DFT results

Formula & Space group & Case & Theory & Result \\
\hline
Cd$_{8}$Se$_{3}$Te$_{5}$ & Cm & Hg replacing Cd (site 5 of 5), 1 out of 16 & PET-OMat-S (machine-learned potential) & substitution energy E$_{sub}$ 0.7 eV \\
Mg$_{2}$Ag$_{3}$In & P$\bar{3}$m1 & (11$\bar{2}$0) slab, film thickness 7.0 Å & r2SCAN meta-GGA & surface energy 0.8 J/m2 \\
Ag$_{2}$CdSiSSe$_{3}$ & Cm & (010) slab, film thickness 4.1 Å & GGA-PBEsol & EA 3.5 eV \\
Pd$_{3}$Au$_{4}$Bi & I4/mmm & - & r2SCAN meta-GGA & DOS within ~0.4 eV of E$_{F}$ 0.445 states/eV per atom \\